Computed values

MgB2S4O16 (space group C2/c) | r2SCAN shifted to the HSE06 gap | direct absorption edge (α = 1 μm⁻¹) 9.23 eV | theoretical onset energy in excess of the band gap E_g 0.72 eV | direct absorption edge (α = 10 μm⁻¹) 9.86 eV | direct contribution to the absorption coefficient at 589 nm 0.00 per μm | photovoltaic efficiency limit of a 0.5 μm film from direct optical transitions 0.0 %
triclinic Nb2KCl11 (space group No. 2) | r2SCAN+rVV10 shifted to the HSE06 gap | direct absorption edge (α = 1 μm⁻¹) 3.46 eV | theoretical onset energy in excess of the band gap E_g 0.29 eV | direct absorption edge (α = 10 μm⁻¹) 3.65 eV | direct contribution to the absorption coefficient at 589 nm 0.00 per μm | photovoltaic efficiency limit of a 0.5 μm film from direct optical transitions 1.5 %
trigonal BiPbAgF6 (space group No. 163) | r2SCAN shifted to the HSE06 gap + spin-orbit coupling | direct absorption edge (α = 1 μm⁻¹) 4.51 eV | theoretical onset energy in excess of the band gap E_g 0.46 eV | direct absorption edge (α = 10 μm⁻¹) 4.70 eV | direct contribution to the absorption coefficient at 589 nm 0.00 per μm | photovoltaic efficiency limit of a 0.5 μm film from direct optical transitions 0.0 %
tetragonal Li4NH (space group No. 88) | r2SCAN shifted to the HSE06 gap | direct absorption edge (α = 1 μm⁻¹) 3.42 eV | theoretical onset energy in excess of the band gap E_g 0.41 eV | direct absorption edge (α = 10 μm⁻¹) 3.57 eV | direct contribution to the absorption coefficient at 589 nm 0.00 per μm | photovoltaic efficiency limit of a 0.5 μm film from direct optical transitions 1.4 %